When Ba$_{2}$Mg$_{3}$Si [R$\bar{3}$m, rhombohedral] is calculated with DFT-PBEsol, the calculated energy gap is 0.00 eV.

We ran MACE-MPA-0 (machine-learned potential) on Cu$_{4}$Sn$_{2}$S$_{2}$TeSe$_{3}$ [P1, triclinic] and found that its enthalpy of formation is -0.27 eV per atom.